Computed values

With optB88-vdW, we obtain for Fe3Co2 [C2/m, monoclinic] ((001) in-plane biaxial strain of -2.4%) a calculated energy gap of 0.0 eV. Calculations on Be2Zn2SeS3 [C2] with DSH yield a calculated energy gap of 4.4 eV. Calculations on Al2Rh3Nb [P4/mmm, tetragonal] with HSE06 hybrid DFT yield a calculated energy gap of 0.0 eV. With HISS+SOC, we obtain for Cu2Pt2AsPS4 [Cm, monoclinic] (P = 12 GPa) a calculated energy gap of 1.2 eV. With LAK, we obtain for β-Ga2O3 [C2/m] (+2% uniaxial strain along [010], other dimensions held) a calculated energy gap of 3.1 eV. In the lab, unstrained Ga2O3 (C2/m) shows a band gap of 4.87 eV (single crystal). Calculations on ordered Ge0.8Sn0.2Te [R-3m, rhombohedral] with HISS+SOC yield a calculated energy gap of 0.2 eV. Calculations on ordered Mg0.2Cd0.2Hg0.6S [R3m, rhombohedral] ((10-10) in-plane biaxial strain of -4.5%) with HSE06 hybrid DFT yield a calculated energy gap of 1.0 eV. With HSE06+D3, we obtain for PbCdBr2I2 [C2/m] (+1.12% shear strain between [010] and [001]) a calculated energy gap of 3.4 eV. Calculations on Y2SeSTe [Imm2, orthorhombic] with TASK yield a calculated energy gap of 2.8 eV. Calculations on Y2AuAg [Amm2] with DFT (PBEsol) yield a calculated energy gap of 0.0 eV. With evGW0@r2SCAN, we obtain for ordered Mg0.2Zn0.8Se0.8Te0.2 [Imm2, orthorhombic] a calculated energy gap of 2.6 eV. Calculations on Pd2NiTi3Ge3 [Amm2, orthorhombic] with r2SCAN+rVV10 yield a calculated energy gap of 0.0 eV. Calculations on ordered Y2Se2.5S0.5 [P-1, triclinic] with r2SCAN meta-GGA yield a calculated energy gap of 1.7 eV. With HSE06 hybrid DFT, we obtain for B3P2Sb [Imm2, orthorhombic] a calculated energy gap of 1.2 eV. Calculations on Cs8AsPI2 [C2/m] with mBEEF yield a calculated energy gap of 0.3 eV. Calculations on Cu7Ti [Fm-3m, cubic] with optB86b-vdW yield a calculated energy gap of 0.0 eV.